Simulation summary

Crystal, Case, Method, Remark, Result
RhCl(PF3)2(ads) → Rh(PF3)2(ads) + Cl(ads) on Rh(111) at a NH precoverage of 3.8 nm⁻², periodic surface cell of 1.57 square nanometres, r2SCAN+rVV10//rev-vdW-DF2, the same calculation in rev-vdW-DF2 missed its lab check on clean surfaces' barriers; it may split as it lands; the slab's lower magnetic state isn't used, "ETS − EIS, with the adsorbed reactant as initial state 0.41 eV"
reaction CNH* → NH* + C* on Si-terminated hexagonal MoSi2(10-11), -, rev-vdW-DF2, this method missed its lab check, "ETS − EIS, with the adsorbed reactant as initial state 1.43 eV"
the reaction CH3C(CH2)CH2* → tmm* + H* on Mo(111), tmm: trimethylenemethane, rev-vdW-DF2, this method missed its lab check, "ETS − EIS, with the adsorbed reactant as initial state 0.34 eV"
the reaction Si2* → 2 Si* on Si-terminated NbSi2(10-12), -, RPBE//rev-vdW-DF2, the saddle has no imaginary mode on a rigid slab, "ETS − EIS, with the adsorbed reactant as initial state 0.52 eV"
reaction Ir(acac)(CO)2* → Ir(CO)2* + acac* on Ir(111) precovered with 2.5 acac per nm², "1.61 nm² cell, acac: acetylacetonate", rev-vdW-DF2, this method missed its lab check on clean surfaces' barriers; DFT didn't follow the whole path, "ETS − EIS, with the adsorbed reactant as initial state 1.18 eV; transition-state level on the energy profile, with the gas-phase reactant as zero -0.29 eV; ΔETS relative to the clean surface (gas-phase reference for both) 1.53 eV"
C2H5* → CH3CH* + H* on N/Ti-terminated TiN(100), -, optB88-vdW//rev-vdW-DF2, the same calculation in rev-vdW-DF2 missed its lab check, "ETS − EIS, with the adsorbed reactant as initial state 1.97 eV"
CH2CC* dissociation into CH2C* and C* on Ru(0001), -, RPBE//rev-vdW-DF2, -, "ETS − EIS, with the adsorbed reactant as initial state 1.03 eV"
the reaction Ni(iPr-amd)2* → Ni(CH3CH(CH3)NC(CH3)NC(CH3)CH3)(iPr-amd)* + H* on Al/Ni-terminated NiAl(110) precovered with 21.9 Ni per nm², "1.64 nm² cell, iPr-amd: N,N'-diisopropylacetamidinate", optB88-vdW//rev-vdW-DF2, "the same calculation in rev-vdW-DF2 missed its lab check on clean surfaces' barriers; the barrier may be far too high, as the path may not begin at the reactant's lowest pose; the surface itself rearranges", "ETS − EIS, with the adsorbed reactant as initial state 1.04 eV; transition-state level on the energy profile, with the gas-phase reactant as zero -2.90 eV"
reaction HF* → F* + H* on Ni/Si-terminated NiSi(010) (axes b < a < c), -, optB88-vdW//rev-vdW-DF2, the same calculation in rev-vdW-DF2 missed its lab check; the saddle is mainly another motion than the bond's breaking, "ETS − EIS, with the adsorbed reactant as initial state 0.08 eV; transition-state level on the energy profile, with the gas-phase reactant as zero -0.15 eV"
dissociation of adsorbed CH3O into CH3* and O* on Si-terminated C54 TiSi2(111), -, rev-vdW-DF2, this method missed its lab check, "ETS − EIS, with the adsorbed reactant as initial state 1.41 eV"
CH3CH(CH3)NC(CH3)N* → CH3CH(CH2)NC(CH3)N* + H* on Al/Co-terminated CoAl(110), -, optB88-vdW//rev-vdW-DF2, the same calculation in rev-vdW-DF2 missed its lab check, "ETS − EIS, with the adsorbed reactant as initial state 0.72 eV"
the reaction Mo((CH3)3CN)2(N(CH3)2)(NH)* → Mo((CH3)3CN)2(NH)* + N(CH3)2* on Mo/N-terminated β-Mo2N(001), -, rev-vdW-DF2, this method missed its lab check; the program warned about an electronic state, "ETS − EIS, with the adsorbed reactant as initial state 0.87 eV"
splitting of CCCCC* into CCC* and C2* on the tetragonal WSi2(112) surface with silicon as the outermost layer, -, RPBE//rev-vdW-DF2, the surface itself rearranges, "ETS − EIS, with the adsorbed reactant as initial state 1.89 eV"
dissociation of adsorbed SiCl2I into SiCl2* and I* on Si-terminated TaSi2(10-12), -, RPBE//rev-vdW-DF2, -, "ETS − EIS, with the adsorbed reactant as initial state 0.11 eV"
the reaction CH2C* → CHC* + H* on Cu(111), -, r2SCAN+rVV10//rev-vdW-DF2, the same calculation in rev-vdW-DF2 missed its lab check, "ETS − EIS, with the adsorbed reactant as initial state 1.03 eV"
the reaction CH2CO* → CH2* + CO* on Pt(111), -, rev-vdW-DF2, this method missed its lab check, "ETS − EIS, with the adsorbed reactant as initial state 0.98 eV; transition-state level on the energy profile, with the gas-phase reactant as zero -0.87 eV"
dissociation of CNH* into NH* and C* on Ni-terminated δ-Ni2Si(100) (lattice parameters b < a < c), -, r2SCAN+rVV10//rev-vdW-DF2, the same calculation in rev-vdW-DF2 missed its lab check, "ETS − EIS, with the adsorbed reactant as initial state 1.86 eV"
the reaction AlCpCl2* → AlCpCl* + Cl* on Al/Ir-terminated IrAl(110), -, optB88-vdW//rev-vdW-DF2, the same calculation in rev-vdW-DF2 missed its lab check; the saddle has no imaginary mode on a rigid slab, "ETS − EIS, with the adsorbed reactant as initial state 0.40 eV; transition-state level on the energy profile, with the gas-phase reactant as zero -2.52 eV"